DFT results

Within Boltzmann equation in r2SCAN+rVV10, tetragonal Ga4GeSb2Te [I-42m, No. 121] is found to have a wave-like tunneling fraction of the lattice thermal conductivity at 300 K from the Boltzmann transport equation with r2SCAN of 0.82 %, a ratio of maximum to minimum directional lattice thermal conductivity at 300 K from the Boltzmann transport equation with the r2SCAN functional of 1.14, a lattice contribution to the thermal conductivity along the least conducting axis at 300 K, calculated by solving the BTE with the r²SCAN functional of 12.33 W m-1 K-1, a r2SCAN BTE mode-averaged phonon linewidth normalized by frequency at 300 K of 0.76 % and an average κL at 300 K (BTE, r2SCAN) of 13.46 W m-1 K-1.

Within Boltzmann equation in r2SCAN+rVV10, orthorhombic ordered Mg0.75Hg0.25O [Pmn21, No. 31] is found to have a wave-like tunneling fraction of the lattice thermal conductivity at 300 K from the Boltzmann transport equation with r2SCAN of 3.00 %, a ratio of maximum to minimum directional lattice thermal conductivity at 300 K from the Boltzmann transport equation with the r2SCAN functional of 1.63, a κ_lat along the lowest-conductivity axis (T = 300 K, r2SCAN+rVV10) of 8.20 W m-1 K-1, a r2SCAN BTE mode-averaged phonon linewidth normalized by frequency at 300 K of 1.10 % and an average κL at 300 K (BTE, r2SCAN) of 10.73 W m-1 K-1.